DFT (PBEsol) run on K2As4S7 (space group C2/c) finished: mean electron effective mass = 0.89 m_e
DFT (PBEsol) run on potassium scandium titanium oxide KScTi2O6 (space group I-42m) finished: mean electron effective mass = 1.26 m_e
DFT-LDA run on Ca4AsBiO (space group I4mm) finished: mean electron effective mass = 0.21 m_e
PBE+rVV10L run on Ge5Si11 (space group Pm), +0.5% biaxial strain in the (001) plane finished: mean electron effective mass = 0.27 m_e
DFT (PBEsol) run on La2ZnTiO6 (lanthanum zinc titanate) (space group R-3), ε_biax = -2% in the (0001) plane (remark: doubtful) finished: mean electron effective mass = 3.04 m_e
DFT (PBEsol) run on aluminum gallium tin oxide AlGaSnO5 (space group P2/m) finished: mean electron effective mass = 0.27 m_e
r2SCAN meta-GGA run on Sr2HfPbO6 (space group Amm2) finished: mean electron effective mass = 0.25 m_e
r2SCAN meta-GGA run on ordered In0.875Al0.125P0.875As0.125 (space group Pm), ε_biax = +1% in the (001) plane finished: mean electron effective mass = 0.08 m_e
MS2 run on HfZr2SiO8 (space group C2/m), -3% uniaxial strain along [100] finished: mean electron effective mass = 0.68 m_e
r2SCAN meta-GGA run on HfSe2 (hafnium(IV) selenide), two-dimensional structure finished: mean electron effective mass = 0.37 m_e
DFT (PBE) run on Si9Ge3N16 (space group P1) finished: mean electron effective mass = 0.50 m_e
TPSS run on GeSiO4 (space group P21), -1.2% biaxial strain in the (100) plane finished: mean electron effective mass = 0.60 m_e
DFT (PBE) run on Ga3Al2BN6 (space group P3m1), on the lattice of Sc3Al2BN6 finished: mean electron effective mass = 0.18 m_e
r2SCAN meta-GGA run on Ba2SrSeO6 (space group R-3) finished: mean electron effective mass = 0.54 m_e
vdW-DF-C09 run on cubic sodium metatantalate, +1.5% shear deformation between [110] and [001] finished: mean electron effective mass = 0.39 m_e
DFT-LDA run on SCl (disulfur dichloride) (space group Aea2) (remark: doubtful: it relaxed to a cell whose proportions differ from the given one's by over 8%) finished: mean electron effective mass = 1.28 m_e
DFT-LDA run on Mg3Zn5O8 (space group Imm2), -0.75% biaxial strain in the (010) plane finished: mean electron effective mass = 0.23 m_e
WC run on potassium yttrium hafnium sulfide KYHf2S6 (space group Amm2) finished: mean electron effective mass = 0.48 m_e
DFT (PBE) run on TaNbO5 (space group P2/m) finished: mean electron effective mass = 1.43 m_e
mBJ run on Zn2SnGeO6 (space group R3) finished: mean electron effective mass = 0.31 m_e
DFT (PBEsol) run on CdAl2O4 (cadmium aluminum oxide) (space group Imma) finished: mean electron effective mass = 0.29 m_e
WC run on ordered Mg0.2Cd0.4Zn0.4S (space group R3m), 4 GPa finished: mean electron effective mass = 0.18 m_e
DFT (PBE) run on ordered Ba0.5Sr0.5TiO3 (space group Imm2), ε_biax = +2.4% in the (010) plane finished: mean electron effective mass = 0.90 m_e
DFT (PBE) run on CsPbClBr2 (space group P4/mmm), under uniaxial strain of -1.5% in the [100] direction finished: mean electron effective mass = 0.23 m_e
optB88-vdW run on ordered W0.5Mo0.5Se2 (space group C2/m) (remark: doubtful) finished: mean electron effective mass = 0.52 m_e
DFT (PBEsol) run on hexagonal trisodium antimonide (space group P63/mmc), ε_biax = -0.75% in the (0001) plane finished: mean electron effective mass = 0.07 m_e
DFT (PBEsol) run on gamma-TaNO, under uniaxial strain of +1.6% in the [100] direction (remark: doubtful) finished: mean electron effective mass = 0.80 m_e
r2SCAN meta-GGA run on ordered Mg0.2Zn0.8O (space group P3m1) finished: mean electron effective mass = 0.26 m_e
DFT (PBEsol) run on Pb2ZrTiO6 (space group P4/mmm) (remark: doubtful) finished: mean electron effective mass = 0.74 m_e
DFT-LDA run on ordered In0.25Ga0.75Se0.75S0.25 (space group P3m1), ε_biax = +1% in the (0001) plane finished: mean electron effective mass = 0.10 m_e
DFT-LDA run on ordered Ca0.5Sr0.5TiO3 (space group Amm2), ε_biax = -2% in the (001) plane finished: mean electron effective mass = 0.53 m_e
PBE+D3(BJ) run on 2H-tungsten(IV) selenide finished: mean electron effective mass = 0.45 m_e